Calculated properties

CCSD(T)//ωB97X-D3(BJ) gives the gas-phase dissociative electron attachment e⁻ + GaH(NMe2)2 → GaH(NMe2)⁻ + NMe2 (remark: not checked against measurements) a thermochemical reaction threshold ΔE(0 K) of 1.99 eV.
PBEsol on HSE06 geometries gives an O dangling bond (backed by one Si) with added CH3 (charge 0; 4.8 Å into the amorphous SiO2 from the interface; nearest its centre are C at 0.1 Å, H at 1.1 Å and H at 1.1 Å) in a stack of SiO2 on Si(001) (remark: atoms' shifts narrowly missed their lab check; one small model of the interface) a change in initial-state Si 2p binding energy caused by the defect at one atom 3.5 Å from its centre of 0.03 eV, a change in initial-state O 1s binding energy caused by the defect at one atom 3.5 Å from its centre of 0.08 eV, a defect-induced initial-state Si 2p binding-energy shift averaged over 2 atoms 3.6 Å from the defect center of 0.01 eV, a change in initial-state O 1s binding energy caused by the defect at one atom 3.6 Å from its centre of 0.05 eV, an initial-state O 1s BE shift due to the defect for the atom with the lower of 2 distinct values 3.7 Å from its center of -0.08 eV and a defect-induced chemical shift of the oxygen 1s binding energy (initial state, one atom, higher-valued of 2 environments at 3.7 Å from the defect centre) of 0.10 eV.
r2SCAN gives an O atom (bonded to 1 Ga and 3 Zn; 3.37 Å from the defect) at interstitial H (charge -1; as a hydroxyl; nearest metals Zn at 2.4 Å, Ga at 2.4 Å, Zn at 2.5 Å, Zn at 2.6 Å and Ga at 2.6 Å) in amorphous In-Ga-Zn oxide (In:Ga:Zn = 1:3:6) (remark: such values missed their lab check; a learned potential made the glass; metals trap two of the electrons, and in HSE06 such forms are almost never as stable as charge +1; includes a lasting rearrangement of the glass) a ¹⁷O C_Q of 2.74 MHz and a quadrupolar asymmetry parameter ηQ of 0.44.
CCSD(T)//ωB97X-D3(BJ) gives the gas-phase dissociation InBr3(NCMe) → InBr2(NCMe) + Br (NCMe: acetonitrile) (remark: not checked against measurements) a bond dissociation energy at 0 K of 3.44 eV.
r2SCAN gives an In atom (bonded to 4 O; to 5 O without the defect; 2.73 Å from the defect) at an O vacancy holding two H (charge +2; as one H on metal and a hydroxyl; the missing O was bonded to 2 In and 1 Ga; nearest metals Ga at 1.9 Å, In at 2.7 Å, Ga at 3.0 Å, Ga at 3.2 Å and In at 3.4 Å) in amorphous In-Ga oxide (In:Ga = 1:2) (remark: not checked against measurements; a learned potential made the glass; without the cell's charged background, about 0.2 eV higher per unit of positive charge; with the core hole its sign may differ) an In 1s BE shift (initial state only) vs. mean In BE of the defect-free film of 0.23 eV and an In 1s binding energy shift without final-state effects, relative to the same atom in the absence of the defect of 0.39 eV.
HSE06 on r²SCAN geometries gives 90° Shockley partial dislocation with an Ca interstitial in Si (#227) (Burgers vector 1/6⟨112⟩, line along ⟨110⟩, glide plane (111), core structure: glide set, with the double-period reconstruction, one defect per 15.4 Å of line) (remark: not checked against measurements) a most stable charge state at the dislocation core with the Fermi level at mid-gap of 2 e, a stable q (bulk site, EF − EV = Eg/2) of 2 e, a (+2/+1) transition level above the bulk valence band maximum for the defect at the dislocation core of 0.88 eV and a (+2/+1) transition level above the bulk valence band maximum for the defect in bulk material of 0.92 eV.
PBEsol predicts that polar orthorhombic (Pca21) ZrO2 with Sr on 6.25% of the cation sites and Nb on 12.5% of the cation sites (stress-free, one quasi-random Zr26Nb4Sr2O64 cell, uniform polarization reversal with oxygen crossing the cation planes, through Pbcm) (remark: not checked against measurements) has a ferroelectric switching energy barrier of 116.0 meV per formula unit, an end-point energy difference of the switching path (final minus initial) at fixed dopant arrangement of 2.2 meV per formula unit and a c-axis spontaneous polarization, half the polarization change on switching of 72.0 μC/cm².
rev-vdW-DF2 with spin-orbit coupling gives an AbC AbC-stacked parallel MgCl₂-on-ZrS₂ heterobilayer (stacking written from the bottom layer up, anion sites capitalized, lattice mismatch fully accommodated by strain) (remark: not checked against measurements) a calculated energy band gap of 1.0 eV.
r²SCAN on r²SCAN+rVV10 geometries predicts that an m-HfO₂ (111) slab in vacuum (P21/c, 6 cation layers) (Al-doped in the top cation layer, 2 Al on Hf sites and 1 oxygen vacancy per 49 Å², unpassivated) (remark: the same calculation in r2SCAN+rVV10 missed its lab check) has a segregation energy relative to the film center (negative = favorable) of -0.965 eV per Al.
r2SCAN predicts that a Ga atom (bonded to 4 O; 3.11 Å from the defect) at interstitial H (charge -1; as H on metal; nearest metals In at 1.7 Å, In at 3.0 Å, Ga at 3.1 Å, Ga at 3.3 Å and Ga at 3.6 Å) in a-In–Ga–Zn–O with cation ratio In:Ga:Zn = 2:3:1 (remark: such values missed their lab check; a learned potential made the glass; usually not the lowest form at this charge) has a ⁷¹Ga quadrupolar coupling constant C_Q of 14.3 MHz and a quadrupolar asymmetry parameter ηQ of 0.81.
DD-PBE0 on HSE06 geometries gives Mg substituting for Ge (Mg_Ge) in α-quartz GeO₂ (#152) (+2 charge state, S = 2, near-C1 symmetry) (remark: a lower, rearranged state exists; the ground state is unsure) a net unpaired spin on all germanium atoms combined of -0.04 electrons, a net unpaired spin on all magnesium atoms combined of -0.01 electrons and a net unpaired spin on all oxygen atoms combined of 4.04 electrons.
r2SCAN predicts that a Zr monovacancy neighboring Ta substituting for Hf (V_Zr–Ta_Hf) in HfZrO₄ (#7) (polar o-phase, (001) planes stacked Hf/Zr/Hf/Zr, q = -1) (remark: such values missed their lab check) has an initial-state O 1s core-level binding-energy shift relative to the perfect crystal, averaged over 2 atoms 2.9 Å from the defect center of -0.12 eV, an O 1s binding energy shift relative to defect-free bulk in the initial-state approximation (single atom 3.1 Å from the defect centre) of -0.80 eV, an O 1s binding energy shift relative to defect-free bulk in the initial-state approximation (single atom 3.4 Å from the defect centre) of -0.05 eV, an O 1s binding energy shift relative to defect-free bulk in the initial-state approximation (single atom 3.6 Å from the defect centre) of -0.02 eV, an O 1s binding energy shift relative to defect-free bulk in the initial-state approximation (single atom 3.7 Å from the defect centre) of 0.04 eV and an O 1s binding energy shift relative to defect-free bulk in the initial-state approximation (single atom 4.1 Å from the defect centre) of -0.78 eV.
PBEsol on rescaled r²SCAN geometries predicts that a free-standing 0.68 nm thick (100) film of HfN (Fm-3m) (3 atomic layers, 300 K, current along [011]) (remark: not checked against measurements) has a ballistic electrical conductance per unit transverse length of 8.36 G₀/nm, a ballistic conductance per unit cross-sectional area of 0.962 ×10¹⁵ S/m², a ballistic conductance per unit area relative to bulk of 0.822 and a conductivity relative to bulk at the same constant relaxation time of 0.696.
PBEsol predicts that randomly placed F atoms on N sites in Ta2N (P-3m1) (12.1 per 100 lattice sites, or 36% of the N sites) (remark: the lattice partly rebuilt itself on relaxing; a cell changed shape, which a film might not allow) has a typical F–F nearest-neighbor distance of 2.27 angstrom, a typical nearest-neighbor distance from F to N of 2.68 angstrom, a typical nearest-neighbor distance from F to Ta of 2.13 angstrom, a typical N–N nearest-neighbor distance of 3.02 angstrom, a typical nearest-neighbor distance from N to Ta of 2.13 angstrom and a typical Ta–Ta nearest-neighbor distance of 2.78 angstrom.
HSE06+rVV10 on r²SCAN+rVV10 geometries gives one Cd atom on unsupported 1T-PtSe₂ monolayer with one missing Pt atom (remark: not checked against measurements; may not be converged; a trap on the path costs more to leave; from below, a trap on the path costs more to leave; leaving the opening costs more; this method shows no barrier at that structure) an out-of-plane diffusion barrier across the sheet from the top side, from the landing site of -0.16 eV.
rev-vdW-DF2 gives NH₂ on Ti₅Si₃(0001) with mixed Si/Ti termination (simulation cell of 1.44 nm² in the surface plane) (remark: not checked against measurements; the program warned about an electronic state) an average formation energy per adsorbate with respect to NH₃ and H₂ gases, 0.7 adsorbates/nm² of -1.58 eV, an average formation energy per adsorbate with respect to NH₃ and H₂ gases, 2.8 adsorbates/nm² of -1.35 eV, an average formation energy per adsorbate with respect to NH₃ and H₂ gases, 4.2 adsorbates/nm² of -1.09 eV, an average formation energy per adsorbate with respect to NH₃ and H₂ gases, 6.9 adsorbates/nm² of -0.81 eV, an average formation energy per adsorbate with respect to NH₃ and H₂ gases, 8.3 adsorbates/nm² of -0.71 eV and an average formation energy per adsorbate with respect to NH₃ and H₂ gases, 9.7 adsorbates/nm² of -0.59 eV.
r²SCAN+rVV10 predicts that initially bare diamond(100), with symmetric dimers (2×1), after adsorbing 4.0 HCl per nm² (1.01 nm² cell) (remark: from a provisional projection; r2SCAN+rVV10's magnetism here may be an artefact) has a bond-averaged Cl-C ICOHP for added Cl atoms with C coordination number 1 of -8.17 eV and an ICOBI bond index of the Cl–C bonds, averaged over added Cl with C coordination number 1 of 0.95.
r²SCAN+rVV10//rev-vdW-DF2 gives the reaction Zr(CH3C(CH2)CH3)Br3* → ZrBr3* + CH3C(CH2)CH3* on Al-terminated D023-ZrAl3(110) (remark: the same calculation in rev-vdW-DF2 missed its lab check; close to its periodic image, so may depend on the cell's size) a transition-state energy relative to the adsorbed reactant of 1.23 eV.
r²SCAN ΔSCF gives an In atom (neighbours O at 2.04, 2.10, 2.10, 2.21, 2.30 and 2.32 Å; nearest metal Ga at 2.85 Å; 3.93 Å from the defect) at an O vacancy (charge +2; the missing O was bonded to 1 In and 2 Ga; nearest metals Ga at 1.7 Å, Ga at 1.8 Å, In at 2.1 Å, Ga at 2.9 Å and Ga at 3.2 Å) in amorphous indium gallium oxide with an atomic In:Ga ratio of 1:1 (remark: not checked against measurements; a learned potential made the glass; includes a lasting rearrangement of the glass; without the cell's charged background, about 0.2 eV higher per unit of positive charge) a ΔBE(In 3d) relative to the In mean in the defect-free film of -0.09 eV.
ωB97X-D3(BJ) gives the oxidative addition of SiH₂Cl₂ to Ir(acac)(cod) in the gas phase, giving Ir(SiH₂Cl)(acac)(cod)Cl (acac: acetylacetonate, cod: 1,5-cyclooctadiene) an interatomic distance of the former Si–Cl bond in the product of 2.77 angstrom, a Mayer bond order of the broken Si-Cl bond in the product of 0.21, a product Ir-Si bond length (bond formed by the reaction) of 2.37 angstrom, a MBO(Ir–Si) for the new bond in the product of 0.84, a product Ir-Cl bond length (bond formed by the reaction) of 2.36 angstrom and a MBO(Ir–Cl) for the new bond in the product of 0.77.
r²SCAN molecular dynamics gives the recoil ejection of H from the surface of AlN(0001) with three of every four top Al atoms bonded to NH₂ and the fourth to NH₃ (1.00 nm² slab at 0 K, outermost H with 1 bond to substrate N, launched at 5.737 eV along the outward normal, single run) an instantaneous restoring force experienced by H at time 1.71 fs of 4.86 eV/Å, an instantaneous restoring force experienced by H at time 3.93 fs of 4.27 eV/Å, an instantaneous restoring force experienced by H at time 7.95 fs of 0.99 eV/Å, an instantaneous restoring force experienced by H at time 14.23 fs of 0.12 eV/Å, an instantaneous restoring force experienced by H at time 21.11 fs of 0.06 eV/Å and an instantaneous restoring force experienced by H at time 28.25 fs of 0.03 eV/Å.
transition-state theory on r²SCAN+rVV10 with PBEsol's prefactor gives a single Al adatom at a close-packed step of Ta(110) (remark: this method missed its lab check on barriers; the program warned about an electronic state; the slab's magnetism may be an artefact) a rate constant k(25 °C) per path for descent of the step by hopping of 3.9e-05 s⁻¹, a rate constant k(100 °C) per path for descent of the step by hopping of 0.11 s⁻¹, a rate constant k(250 °C) per path for descent of the step by hopping of 900 s⁻¹ and a rate constant k(400 °C) per path for descent of the step by hopping of 130000 s⁻¹.
transition-state theory on RPBE with r²SCAN+rVV10's prefactor gives a single Mg adatom on Al(110) (remark: the same calculation in r2SCAN+rVV10 missed its lab check on barriers) a single-path hopping rate in the second most favorable direction at 25 °C of 230 s⁻¹, a single-path hopping rate in the second most favorable direction at 100 °C of 28000 s⁻¹, a single-path hopping rate in the second most favorable direction at 250 °C of 6.5e+06 s⁻¹ and a single-path hopping rate in the second most favorable direction at 400 °C of 1.3e+08 s⁻¹.
RPBE on r²SCAN geometries gives Li-for-Ta substitution in amorphous Ta₅₀C₂₅N₂₅ (unweighted average over sites) (remark: not checked against measurements; a learned potential made the glass) a substitution energy with bulk Li and bulk Ta as reference states of 0.58 eV.
PBEsol gives a single Mo adatom at a B step (with a triangular microfacet) of Ti(0001) (remark: the same calculation in r2SCAN+rVV10 missed its lab check on metal adatoms; one such structure, met by chance) an E_ads relative to the isolated atom, incorporated or surface-restructured configuration of -7.063 eV.
r²SCAN+rVV10//rev-vdW-DF2 predicts that the reaction Ir(EtCp)(cod)* + O* → Ir(EtCp)* + cyclo[CH(O)CH2CH2CHCHCH2CH2CH]* on Ir(100) (cod: 1,5-cyclooctadiene) (remark: the same calculation in rev-vdW-DF2 missed its lab check; the path may rise further; only an estimate, as no saddle converged) has an activation energy relative to the separately adsorbed reactants of 0.73 eV.
PBEsol predicts that Mn impurity at the coincidence-matched Ir(111)/Ta(110) (bcc) heterointerface (solute coverage 1 atom per 0.77 nm², 6:5 coincidence cell, 19.5° rotation, Ta strained 0.8% and -1.3%) (remark: not checked against measurements; an idealized interface, with no sites tried inside the Ta) has a minimum segregation energy over all sites, relative to a substitutional site in bulk Ir (negative if bound) of 0.02 eV.
harmonic transition-state theory on rev-vdW-DF2 gives the reaction SiH2I2* → SiHI2* + H* on Si-terminated C54-TiSi2(111) precovered with 3.9 (Cp) per nm² (simulation cell of 1.82 nm² in the surface plane) (remark: this method missed its lab check on clean surfaces' barriers; the layer has a lower arrangement that the search missed; the layer rearranges into a higher form than its reference, and a lower one may exist; any barrier to entering the layer is left out; only an estimate, as no saddle converged) a log10 γ (reaction probability per gas-phase collision with the surface, no blocking by the layer, 300 °C) of -9.5.
HISS predicts that an interstitial H atom close to the interface of HfO₂/SiO₂ with Si₀.₇₅Ge₀.₂₅(001) pseudomorphically strained to Si (0.3 Å into the amorphous SiO2 from interface 4, the lower (001) face of Si0.75Ge0.25 against SiO2, bonded to 1 O at charge +1, bonded to 1 Si at charge -1) (remark: one site in one model; its rebonding leaves an atom further out short of a bond; not converged with the cell's size; its depth differs with its charge; the same calculation in HSE06 missed its lab check) has an effective correlation energy U for defect charge q = 0 of -1.78 eV.
r²SCAN on a learned potential's geometries predicts that an excess oxygen atom in a-Pd₈₀Si₂₀ (average over simulation cells) (remark: a learned potential made the glass) has a mean hop length along the easiest endless path of 1.3 angstrom.
r2SCAN predicts that an interstitial H atom neighboring C substituting for As (Hᵢ–C_As) in zinc-blende AlAs (charge -2, C2v symmetry, local vibrational mode: the 12th highest of 14, in a phonon gap) has a mode kinetic energy fraction on Al at 1.79 Å from the defect H atom (higher value of 2 such neighbors) of 0.20, a kinetic energy distribution (KED) fraction for the more weakly contributing of 2 Al atoms located 1.79 Å from the defect H of 0.19, a mode kinetic energy fraction on Al at 1.98 Å from the defect C atom (higher value of 2 such neighbors) of 0.12, a fraction of the mode's kinetic energy localized on the defect's C atom of 0.11 and a kinetic energy distribution (KED) fraction for the more weakly contributing of 2 Al atoms located 1.98 Å from the defect C of 0.11.
ωB97X-D3(BJ) gives the homogeneous gas reaction in which IrCl(CO)₃ and Si₂H₆ swap ligands to yield IrH(CO)₃ and SiH₃SiH₂Cl a r(Ir–Cl) of the reacting bond in the first reactant of 2.33 angstrom, a MBO(Ir–Cl) for the reacting bond in the first reactant of 0.75, a Hirshfeld partial charge on the Ir atom of the first reactant of 0.00 e, a length of the reacting Si–H bond in the second reactant of 1.49 angstrom, a Mayer's bond order for the reacting silicon-hydrogen bond in the second-listed reactant of 0.95 and a q_Hirshfeld(Si) at the reaction site in reactant 2 of 0.2 e.